Calculated properties

Crystal & Space group & System & Functional & Remark & Result \\
\hline
Re_Zr point defect in suspended monolayer 1T-ZrSe$_{2}$ & - & - & dielectric-dependent range-separated hybrid r2SCAN & a charge is only barely stable; such values missed their lab check & double acceptor level (2-/-) above E$_{v}$ 1.68 eV; double acceptor level (2-/-) below E$_{c}$ 0.14 eV; ε(-1/-2) vs. vacuum -4.81 eV \\
ZrSiO$_{4}$ (zirconium silicate) & I4$_{1}$/amd & P$_\text{Si}$ center, spin magnetic moments of 0 and 1 μB in charge states +1 and 0, respectively & r2SCAN & one charge is never the lowest (negative U); this method missed its lab check & donor level (0/+) above E$_{v}$ 5.07 eV; donor level (0/+) below E$_{c}$ 0.17 eV \\
ordered Hf$_{0.5}$Zr$_{0.5}$O$_{2}$ & Pc & O$_\text{i}$ center, spin magnetic moments of 1 and 0 μB in charge states -1 and -2, respectively & DD-r2SCAN & one charge is never the lowest (negative U) & double acceptor level (2-/-) above E$_{v}$ 2.12 eV; double acceptor level (2-/-) below E$_{c}$ 4.21 eV \\
zinc-blende ZnS & F-43m & As on Zn's site & DD-RSH-CAM & a charge may not be stable & triple donor level (2+/3+) above E$_{v}$ 0.68 eV; triple donor level (2+/3+) below E$_{c}$ 3.42 eV; double donor level (+/2+) above E$_{v}$ 0.87 eV; double donor level (+/2+) below E$_{c}$ 3.22 eV; double acceptor level (2-/-) above E$_{v}$ 3.92 eV; double acceptor level (2-/-) below E$_{c}$ 0.17 eV \\
beta-gallium oxide & - & nearest-neighbor N$_\text{O}$–v$_\text{Ga}$ pair, 4 O around the Ga site (mean 1.84 Å) and 3 Ga around the O site (mean 1.87 Å), M = 1 μ_B for charge -1, 0 μ_B for charge -2, charge -1 in its metastable form & DD-r2SCAN & one charge is never the lowest (negative U) & double acceptor level (2-/-) above E$_{v}$ 3.05 eV; double acceptor level (2-/-) below E$_{c}$ 2.49 eV \\
argutite (germanium dioxide) & - & Au$_\text{Ge}$ center, spin-polarized, total moment 0 μB at charge state +1 and 1 μB at charge state 0, not the lowest-energy structure but a metastable one at charge state 0 & DD-r2SCAN & - & donor level (0/+) above E$_{v}$ 2.45 eV; donor level (0/+) below E$_{c}$ 2.55 eV \\
cassiterite (tin dioxide) & - & C$_\text{O}$ center, spin magnetic moments of 0 and 1 μB in charge states +6 and +5, respectively & HISS & it has rearranged away from the named sites; the same atoms are lower as another defect; one charge is never the lowest (negative U); an unsure charge correction; this method missed its lab check & transition level (5+/6+) above E$_{v}$ 2.15 eV; transition level (5+/6+) below E$_{c}$ 1.90 eV \\
CuAu-ordered Ga$_{0.5}$Al$_{0.5}$As & P$\bar{4}$m2 & Re$_\text{Ga}$ center, ordered alloy & HSE06 & spin-orbit coupling matters here, and is left out; less sure for a partly filled d or f shell & donor level (0/+) above E$_{v}$ 0.56 eV; donor level (0/+) below E$_{c}$ 1.29 eV \\
rhombohedral perovskite lanthanum aluminate & - & nearest-neighbor Ca$_\text{La}$–H$_\text{i}$ pair, global-minimum configuration found for each charge state & r2SCAN & the pair may not be bound; not checked against measurements & transition level (2-/0) above E$_{v}$ 3.72 eV \\
zinc-blende AlAs & F-43m & Be on Al's site next to Be on Al's site, in its lowest form at each charge & HSE06 & the pair may not be bound; not checked against measurements & double acceptor level (2-/-) above E$_{v}$ 0.42 eV; rate of change with pressure of E$_{T}$ − E$_{V}$ for the (-1/-2) level -3 meV/GPa; d(E$_{C}$ − E$_{T}$)/dp, -1/-2 level -19 meV/GPa \\
ferroelectric LiNbO3 & R3c & B on Nb's site & G₀W₀@r2SCAN + r2SCAN relaxation energies & the carriers may be the host's own; a charge may not be stable; the host's gap is unsure; the carriers probably lie mostly on the host's atoms; a doubtful quasiparticle; not converged with the cell's size; not checked against measurements & transition level (3+/4+) above E$_{v}$ 0.23 eV \\
cubic indium oxide & - & Re$_\text{In}$ center, In site surrounded by 6 O atoms averaging 2.19 Å away, m$_{tot}$(q = +4) = 0 μB, m$_{tot}$(q = +3) = 1 μB & DD-r2SCAN & - & transition level (3+/4+) above E$_{v}$ 0.98 eV; transition level (3+/4+) below E$_{c}$ 2.54 eV \\
Al4Sb3As & P-43m & interstitial Ni, an ordered alloy & DD-RSH-CAM & a lower state may be missing; spin-orbit coupling matters here, and is left out; less sure for a partly filled d or f shell; this method missed its lab check & double donor level (+/2+) above E$_{v}$ 0.43 eV; double donor level (+/2+) below E$_{c}$ 1.04 eV \\
monoclinic hafnium oxide & - & nearest-neighbor Sc$_\text{Hf}$–v$_\text{O}$ pair, O site surrounded by 3 Hf atoms averaging 2.08 Å away, m$_{tot}$(q = +2) = 1 μB, m$_{tot}$(q = +1) = 0 μB & HISS & the host itself traps this carrier about as well; this method missed its lab check & double donor level (+/2+) above E$_{v}$ 0.74 eV; double donor level (+/2+) below E$_{c}$ 5.83 eV \\
ZnO & - & Zn-site Tc, overall spin moment 3 μB when the defect charge is +2, 4 μB when it is +1, metastable arrangement when it is +2 & r2SCAN & this method missed its lab check & double donor level (+/2+) above E$_{v}$ 1.15 eV; double donor level (+/2+) below E$_{c}$ 0.11 eV \\
InGaZnO$_{4}$ (IGZO) & P2/m & nearest-neighbor Hf$_\text{In}$–v$_\text{Ga}$ pair, ordered cation arrangement, In site with 6 O at 2.19 Å on average, magnetization 0 μB in charge state +2, 1 μB in charge state +1, metastable geometry in both charge states +2 and +1 & HISS & the same atoms are lower as another defect; the spin is unsure; may be a broken-symmetry spin state; an unsure charge correction; this method missed its lab check & double donor level (+/2+) above E$_{v}$ 1.30 eV; double donor level (+/2+) below E$_{c}$ 2.75 eV \\